Q: What does r2SCAN give for the (211) surface of Zr3Al3N (Fd-3m)?
A: The specific surface energy is 1.8 J/m^2.

Task: estimate the r2SCAN result for the (100) surface of Ag2TiIn (Fm-3m).
Answer: specific surface energy 1.3 J/m^2

Task: estimate the r2SCAN result for the (100) surface of orthorhombic Y2W3O12 (Pbcn).
Answer: specific surface energy 0.4 J/m^2

Q: What does r2SCAN give for the (110) surface of Ti5Os (C2/m)?
A: The specific surface energy is 2.2 J/m^2.

Q: What does r2SCAN give for a (310) slab of BaMn3O6 (C2/m)?
A: The specific surface energy is 0.8 J/m^2.

Q: What does r2SCAN+rVV10 give for a (013) slab of Li4Ba3As4 (Immm)?
A: The specific surface energy is 0.8 J/m^2.

Q: What does r2SCAN give for a (110) slab of Cu2BeGeTe4 (I-4)?
A: The specific surface energy is 0.4 J/m^2.

Task: estimate the r2SCAN+rVV10 result for a (110) slab of γ-magnesium dihydride.
Answer: specific surface energy 0.8 J/m^2

Q: What does r2SCAN give for a (100) slab of lithium metagallate (LiGaO2) (Pna2_1)?
A: The specific surface energy is 1.5 J/m^2.

Q: What does r2SCAN give for the (011) surface of Fe5Al6 (Immm)?
A: The specific surface energy is 1.9 J/m^2.

Q: What does r2SCAN give for a (103) slab of tetragonal moly disilicide?
A: The specific surface energy is 2.4 J/m^2.

Task: estimate the r2SCAN+rVV10 result for a (010) slab of sodium orthophosphate (Na3PO4) (Pmn2_1).
Answer: specific surface energy 0.6 J/m^2

Q: What does r2SCAN+rVV10 give for a (100) slab of Ag5SbS4 (Cc)?
A: The specific surface energy is 0.5 J/m^2.

Task: estimate the r2SCAN result for a (011) slab of barium copper tin selenide (BaCu2SnSe4) (Ama2) (remark: may be polar).
Answer: specific surface energy 0.4 J/m^2

Task: estimate the r2SCAN result for a (10-12) slab of Ta2SnC (P6_3/mmc).
Answer: specific surface energy 1.7 J/m^2

Task: estimate the r2SCAN result for a (0001) slab of hexagonal perovskite Ba5Nb4O15.
Answer: specific surface energy 0.7 J/m^2

Q: What does r2SCAN give for a (10-12) slab of C14 ScFe2 (P6_3/mmc)?
A: The specific surface energy is 2.0 J/m^2.

Q: What does r2SCAN+rVV10 give for a (310) slab of In4SbTe3 (Pm-3m)?
A: The specific surface energy is 0.5 J/m^2.

Task: estimate the r2SCAN+rVV10 result for the (111) surface of LaNb7O12 (P21/c) (remark: may be polar).
Answer: specific surface energy 1.7 J/m^2

Q: What does r2SCAN give for a (111) slab of Y12Ni6In (Im-3)?
A: The specific surface energy is 1.1 J/m^2.

Task: estimate the r2SCAN result for a (100) slab of Nb4NiSi (P4/mcc) (treated as non-magnetic).
Answer: specific surface energy 2.7 J/m^2

Task: estimate the r2SCAN result for a (02-21) slab of Y3Rh4Hg (R-3m).
Answer: specific surface energy 1.5 J/m^2

Q: What does r2SCAN give for a (0001) slab of lead metagermanate (PbGeO3) (R-3)?
A: The specific surface energy is 0.4 J/m^2.

Q: What does r2SCAN give for a (121) slab of Y4NiS3 (P2/c) (treated as non-magnetic)?
A: The specific surface energy is 0.8 J/m^2.